Crystal, Case, Functional, Remark, Result
bare TiN(100) slab, "inhibitor layer of pentanenitrile (bound by BuCN → C5H8N* + ½ H2), lateral cell area 1.78 nm², 0.6 molecules per square nanometre", r2SCAN+rVV10, -, work function Φ 2.98 eV
gaseous SiH2(SH), name: dihydrido(sulfanyl)silicon, ωB97X-D3(BJ), -, q_Hirshfeld(Si) 0.19 e; Hirshfeld charge on each terminal H atom bonded to the central Si -0.06 e; Hirshfeld charge on the SH ligand -0.06 e; Hirshfeld atomic spin population of silicon 0.74; Hirshfeld spin population per terminal H on the central Si 0.04; Hirshfeld spin population on the sulfanyl ligand 0.15
"dissociative electron ionisation of an isolated CdS molecule into Cd⁺, neutral S and 2 outgoing electrons", -, PBE0-D3(BJ)//ωB97X-D3(BJ), not checked against measurements, thermodynamic threshold energy at 0 K 9.84 eV
self-trapped holes (a peroxide at charge +2) in amorphous In-Ga-Zn oxide (In:Ga:Zn = 2:1:1), "on atoms within a few Å of an O site at the top of the valence band, originally bonded to Ga at 1.84 Å, Zn at 1.87 Å, Zn at 1.89 Å", HSE06 (relaxed in HSE06), "a learned potential made the glass; not checked against measurements, and a related check on crystals missed; one site in one model", effective correlation energy U_eff -0.35 eV
wurtzite gallium nitride, "substitutional Si on the N site (Si_N), charge 0, spin 1/2, about C1 symmetry, nucleus: Ga with 3 N at 1.93 to 1.96 Å and 1 Si at 2.23 Å, 2.23 Å from the atom with the most spin", r2SCAN on HSE06 geometries, the isotropic part lacks core polarization; in a test radical the isotropic part was over 25% off the all-electron value, ⁶⁹Ga isotropic hyperfine coupling 23.2 MHz; Ga-69 dipolar hyperfine constant A_dip (A∥ = A_iso + 2A_dip) 15.8 MHz
amorphous Al2O3 with 7.2 OH/nm², "MoO2Cl2 adsorbed on a full inhibitor layer of bis(dimethylamino)dimethylsilane (bound by SiMe2(NMe2)2 + H* → SiC4H12N* + C2H7N; 1.8 per nm²), simulation cell cross-section 1.11 nm²", transition-state theory on rev-vdW-DF2//r2SCAN+rVV10, not checked against measurements; one patch of a glass that a learned potential made; the slab has a lower form; with estimated vibrations, Arrhenius desorption activation energy of the intact molecule at 400 °C 1.19 eV; log10 k_des (k_des in s⁻¹) for desorption of the intact molecule at 250 °C 6.3; log10 k_des (k_des in s⁻¹) for desorption of the intact molecule at 400 °C 8.9; log10 k_des (k_des in s⁻¹) for desorption of the intact molecule at 550 °C 10.5
m-zirconia, "substitutional Ca on the Zr site (Ca_Zr), total magnetic moment 1 μB for q = -1 and 0 μB for q = -2", DD-r2SCAN, one charge is never the lowest (negative U), configuration-coordinate difference ΔQ between the q = -1 and q = -2 equilibrium geometries 2.50 amu^½ Å; largest shift in atomic position between the relaxed -1 and -2 charge states 0.18 Å
bare Mo(110), "HfCl4 adsorbed on a full inhibitor layer of acetic acid (bound by AcOH → C2H3O* + O* + ½ H2; 3.9 per nm²), less one molecule per cell,, 1.54 nm² cell", r2SCAN+rVV10, not checked against measurements, "molecular E_ads, negative for exothermic adsorption -2.63 eV"
AbA/BaB/AcA/BaB/AbA-stacked 5-layer WSe2, "stacking order: bottom → top, anions: uppercase", r2SCAN+rVV10, not checked against measurements, zone-center VBM energy with the top-side vacuum level set to zero -5.047 eV; fraction of the VBM probability density in layer 1 from the bottom 4 %; fraction of the VBM probability density in layer 2 from the bottom 24 %; fraction of the VBM probability density in layer 3 from the bottom 42 %; fraction of the VBM probability density in layer 4 from the bottom 24 %; fraction of the VBM probability density in layer 5 from the bottom 4 %
amorphous In-Ga-Zn oxide (In:Ga:Zn = 4:1:1), "In atom (with a share of the trapped electrons; neighbours O at 2.13, 2.20, 2.21 and 2.40 Å; nearest metal Ga at 2.66 Å; 1.93 Å from the defect) at an O vacancy (charge 0; the missing O was bonded to 1 In and 2 Ga; nearest metals Ga at 1.4 Å, In at 1.9 Å, Ga at 2.0 Å, In at 3.5 Å and In at 3.6 Å)", LAK on r2SCAN geometries, "such values missed their lab check, which had only other elements; a learned potential made the glass", QCC C_Q for In-115 -183 MHz; quadrupolar asymmetry parameter η_Q 0.61
dissociation step *CH3CH(CH3)NCH → *CH3CH(CH3)N + *CH on the (110) facet of NiAl terminated by both Al and Ni, -, rev-vdW-DF2, -, breaking C-N bond distance at the TS 1.87 Å; modulus of the imaginary harmonic frequency of the transition structure on a rigid slab 442 1/cm; net charge on the adsorbate at the saddle point (Bader partitioning) -1.82 e; zero-point energy correction to the forward activation energy -0.07 eV
α-quartz silica, "Ge–O defect pair (Ge_Si–O_i), charge -2, atom: Ge with 5 O at 1.79 to 1.86 Å, part of the defect", PBEsol ΔSCF on r2SCAN geometries, such values missed their lab check, Ge 2p BE shift referenced to the germanium-on-silicon defect with charge 0 -3.21 eV